Calculated properties

Al1 In1 P1 Sb1 [P3m1, trigonal] was studied in PET-MAD-S 1.6 (machine-learned potential) (remark: without LO-TO splitting), where its maximum zone-center phonon frequency (no LO-TO splitting) equals 401 1/cm. Within GGA-PBEsol, a neutral Fe-on-Ti antisite (site 3 of 3) in Ti5Fe4Ga [P4/mmm] (40-atom cell) is found to have a density of states within about 0.4 eV of the Fermi energy of 0.677 states/eV per atom, a spin polarization around the Fermi energy of 1.12 %, a net μ_spin per cell of 3.45 Bohr magnetons and a max. atomic spin moment m_s of 2.329 Bohr magnetons. Cd3Hg9S10Se2 [Pm] was studied in PET-OMAD-S (machine-learned potential), where its bulk modulus K equals 57 GPa. As1 Ni2 P1 Pd1 Rh1 [P4mm, tetragonal] was studied in HSEsol, where its cell volume per atom equals 12.4 Å³/atom. In(Ge) in α-GeTe [R3m, rhombohedral] (1-in-27 replacement) was studied in r²SCAN (remark: doubtful), where its substitution energy equals -0.54 eV. Ga1 Pt2 Y1 [P6_3/mmc, hexagonal] was studied in r²SCAN, where its lattice parameter a equals 4.347 Å, its c equals 9.116 Å, its D_calc equals 12.22 g/cm3, its mean nearest-neighbor separation equals 2.700 Å and its shortest interatomic distance equals 2.622 Å. Within r²SCAN, v(K)× in ordered Cs0.75K0.25Cl [Cmmm, orthorhombic] (32-atom simulation cell) is found to have a net μ_spin per cell of 0.994 Bohr magnetons and a max. atomic spin moment m_s of 0.113 Bohr magnetons. Fe1 Mn2 V3 [P4/mmm, tetragonal] was studied in PET-OMat-S (machine-learned potential), where its C44 equals 87.60 GPa, its VRH Poisson's ratio equals 0.292, its polycrystalline longitudinal sound velocity equals 6.876 km/s, its polycrystalline shear wave velocity equals 3.725 km/s and its elastic Debye temperature θ_D equals 543.1 K. the Al1 Bi1 S2 (1 1 0) surface [P2/c, monoclinic] (d_slab = 9.6 Å) was studied in WC, where its calculated minimum direct band gap equals 0.925 eV. V(Ga)× (site 5 of 7) in As5 Ga7 P2 [Cm, monoclinic] (28-atom supercell, elemental reference states) was studied in DFT-LDA (remark: doubtful: it includes the strain energy of another functional's geometry), where its formation energy E_f equals 3.35 eV. Ge(Si) in A15 W3Si (dopant: Ge, 12.5%) was studied in GGA-PBEsol, where its density of states within about 0.4 eV of the Fermi energy equals 0.438 states/eV per atom. Within GGA-PBEsol, Ta2NbWRu2 [Cmmm] is found to have a cell volume per atom of 15.8 Å³/atom. Within r2SCAN+SOC, ordered W0.5Mo0.5 [Amm2, orthorhombic] is found to have a density of states within about 0.2 eV of the Fermi energy of 0.483 states/eV per atom. Within GGA-PBEsol, v(Ni)× in Al1 B1 Ni3 Y1 [P6/mmm, hexagonal] (36-atom simulation cell) is found to have a density of states within about 0.4 eV of the Fermi energy of 0.578 states/eV per atom. N(i)× in Hg1 Sb2 [P-3m1, trigonal] (supercell of 27 atoms, under antimony-rich conditions) was studied in HSE (remark: doubtful: it includes the strain energy of another functional's geometry), where its formation energy E_f equals 2.11 eV. Within GGA-PBEsol, the La1 P2 Y1 (10-10) surface [R-3m, rhombohedral] (d_slab = 10.6 Å) is found to have a density of states within about 0.2 eV of the Fermi energy of 0.357 states/eV per atom. Within r2SCAN+SOC, the Mo1 Ta3 W4 (1 1 0) surface [P4/mmm, tetragonal] (d_slab = 6.8 Å) (remark: doubtful: it includes the strain energy of another functional's geometry) is found to have a surface energy per unit area of 3.31 J/m². N substituting for O in Cs4RhO4 [I4/m] (1 in 16) was studied in GGA-PBEsol (remark: not the ground state), where its calculated energy gap between occupied and unoccupied states equals 0.153 eV. the Co1 Fe1 Sb2 Ti2 (1 1 0) surface [I-42d, tetragonal] (d_slab = 8.3 Å) was studied in GGA-PBEsol, where its mean nearest-neighbor separation equals 2.386 Å, its distance between the top and bottom atomic planes of the slab equals 6.482 Å and its shortest interatomic distance equals 2.281 Å. Au6 Cu5 [Immm, orthorhombic] was studied in BEEF-vdW, where its density of states within about 0.4 eV of the Fermi energy equals 0.289 states/eV per atom. As(Ge) (site 1 of 2) in Ge1 Ni2 [P-62m, hexagonal] (1-in-9 replacement) was studied in r2SCAN+rVV10+SOC, where its density of states within about 0.4 eV of the Fermi energy equals 0.359 states/eV per atom. Si substituting for Mg in zinc-blende MgSe [F-43m] (3.7% Si) was studied in DD-r2SCANH, where its calculated max. energy gap near E_F equals 2.571 eV and its calculated energy gap between occupied and unoccupied states equals 2.571 eV. Experiment gives undoped MgSe (zincblende, F-43m) a band gap of 4.0 eV. N(S) (site 5 of 6) in Cd3 Hg1 S6 Zn2 [P3m1, trigonal] (1-in-18 replacement) was studied in DD-r2SCANH (remark: doubtful), where its net μ_spin per cell equals 0.000 Bohr magnetons and its max. atomic spin moment m_s equals 0.000 Bohr magnetons. S(Cl) (site 1 of 2) in Cd1 Cl6 Na2 Sn1 [R3, rhombohedral] (1-in-24 replacement) was studied in DFT-LDA, where its calculated max. energy gap near E_F equals 1.391 eV and its calculated energy gap between occupied and unoccupied states equals 0.218 eV.